First-principles data

monoclinic CsAcSnSe3 (P21/m, monoclinic) | r2SCAN+rVV10 | EFG V_zz (Sn): -12.3 ×10²¹ V/m² | EFG asymmetry parameter η at the Sn site: 0.09